LaLu2Zn (P4mm) by PET-OMat-S (machine-learned potential) → elastic constant C44 31.13 GPa, Poisson's ratio (Hill average) 0.277, longitudinal speed of sound in a polycrystal 3.005 km/s, transverse speed of sound in a polycrystal 1.669 km/s, elastic Debye temperature 182.4 K
rhombohedral SrCu4P2 (#166) by MACE-MPA-0 (machine-learned potential) → elastic constant C44 32.79 GPa, Poisson's ratio (Hill average) 0.341, longitudinal speed of sound in a polycrystal 4.571 km/s, transverse speed of sound in a polycrystal 2.245 km/s, elastic Debye temperature 298.0 K
LiBeAs (P63mc) by PET-MAD-S 1.6 (machine-learned potential) → elastic constant C44 64.87 GPa, Poisson's ratio (Hill average) 0.140, longitudinal speed of sound in a polycrystal 6.396 km/s, transverse speed of sound in a polycrystal 4.137 km/s, elastic Debye temperature 569.3 K
AgNa2LaI6 (R3) by SevenNet-l3i5+D3(BJ) (machine-learned potential) → elastic constant C44 4.55 GPa, Poisson's ratio (Hill average) 0.410, longitudinal speed of sound in a polycrystal 2.395 km/s, transverse speed of sound in a polycrystal 0.934 km/s, elastic Debye temperature 94.38 K
tetragonal ordered InP0.8Sb0.2 (#82) by PET-OMat-S (machine-learned potential) → elastic constant C44 37.72 GPa, Poisson's ratio (Hill average) 0.267, Vickers hardness (empirical estimate) 4.302 GPa, longitudinal speed of sound in a polycrystal 4.310 km/s, transverse speed of sound in a polycrystal 2.430 km/s, elastic Debye temperature 264.4 K
LaMgAg2In2 (P-3m1) by PET-MAD-S 1.6 (machine-learned potential) → elastic constant C44 10.88 GPa, Poisson's ratio (Hill average) 0.369, longitudinal speed of sound in a polycrystal 3.525 km/s, transverse speed of sound in a polycrystal 1.607 km/s, elastic Debye temperature 188.5 K
Na2AuCuTe2 (P-6m2) by MACE-MPA-0 (machine-learned potential) → elastic constant C44 5.18 GPa, Poisson's ratio (Hill average) 0.344, longitudinal speed of sound in a polycrystal 2.974 km/s, transverse speed of sound in a polycrystal 1.449 km/s, elastic Debye temperature 161.8 K
Cd2Zn3Se4Te (R3m) by SevenNet-0 (machine-learned potential) → elastic constant C44 13.87 GPa, Poisson's ratio (Hill average) 0.351, longitudinal speed of sound in a polycrystal 3.621 km/s, transverse speed of sound in a polycrystal 1.735 km/s, elastic Debye temperature 193.4 K